{"formula": "Zn3BiI3", "sg": "Pm, monoclinic", "xc": "BEEF-vdW", "formation energy [eV/atom]": -0.48}
{"formula": "InGa3PAs3", "sg": "Amm2, orthorhombic", "xc": "DFT-r2SCAN", "formation energy [eV/atom]": -0.41}
{"formula": "Mg3Hg2Se5", "sg": "I-4m2", "xc": "DFT-HSE06", "formation energy [eV/atom]": -0.97}
{"formula": "LaIn2O4I", "sg": "P4/mmm", "xc": "mBEEF", "formation energy [eV/atom]": -1.97}
{"formula": "RbKBi2F8", "sg": "C2/m, monoclinic", "xc": "AM05", "remark": "doubtful: it includes the strain energy of another functional's geometry", "formation energy [eV/atom]": -2.55}
{"formula": "HfMoTiN3", "sg": "P-3m1", "xc": "DFT-PBEsol", "formation energy [eV/atom]": -1.35}
{"formula": "Ba2N2F", "sg": "C2/c, monoclinic", "xc": "PET-MAD-S 1.6 (machine-learned potential)", "formation energy [eV/atom]": -1.74}
{"formula": "AgTe2S", "sg": "Cm, monoclinic", "xc": "DFT-PBEsol", "formation energy [eV/atom]": 0.03}
{"formula": "HfNbZn2", "sg": "Fm-3m", "xc": "rSCAN", "formation energy [eV/atom]": -0.06}
{"formula": "MgInBi", "sg": "F-43m", "xc": "WC", "formation energy [eV/atom]": -0.08}
{"formula": "ScNbS4", "sg": "P2/c, monoclinic", "xc": "LAK", "remark": "doubtful: it includes the strain energy of another functional's geometry", "formation energy [eV/atom]": -1.41}
{"formula": "Y2NiMg", "sg": "P4/mmm, tetragonal", "xc": "rMS-RPBEl", "formation energy [eV/atom]": -0.22}
{"formula": "WTaGe2Si2", "sg": "Amm2", "xc": "OFR2", "formation energy [eV/atom]": -0.16}
{"formula": "Sc3AlO", "sg": "Pm-3m, cubic", "xc": "DFT-HSE06", "remark": "doubtful: it includes the strain energy of another functional's geometry", "formation energy [eV/atom]": -1.50}
{"formula": "AuPbSb", "sg": "F-43m, cubic", "xc": "DFT-HSE06", "formation energy [eV/atom]": -0.04}
{"formula": "ScZr4In", "sg": "Cmmm, orthorhombic", "xc": "DFT-r2SCAN", "formation energy [eV/atom]": -0.20}
{"formula": "BeZnS2", "sg": "Pmn21, orthorhombic", "xc": "DFT-PBEsol", "formation energy [eV/atom]": -0.95}
{"formula": "Nb3Mo3PtAl", "sg": "R3, rhombohedral", "xc": "DFT-HSE06", "formation energy [eV/atom]": -0.28}
{"formula": "ScZrAl", "sg": "P4/nmm, tetragonal", "xc": "r2SCAN+D3(BJ)-ATM", "formation energy [eV/atom]": -0.33}
{"formula": "SrCuLaSe3", "sg": "P21/m, monoclinic", "xc": "PET-OMAD-S+D3(BJ) (machine-learned potential)", "formation energy [eV/atom]": -1.51}
{"formula": "GaAl2NP2", "sg": "Cm, monoclinic", "xc": "DFT (LDA)", "remark": "doubtful: it includes the strain energy of another functional's geometry", "formation energy [eV/atom]": -0.67}
{"formula": "TaNi2Al3", "sg": "P4/mmm, tetragonal", "xc": "GAM", "formation energy [eV/atom]": -0.53}
{"formula": "Sc3Ag2Zn", "sg": "P4/mmm", "xc": "DFT-HSE06", "formation energy [eV/atom]": -0.33}
{"formula": "CaIrPtO6", "sg": "P312, trigonal", "xc": "DFT-PBEsol", "formation energy [eV/atom]": -1.23}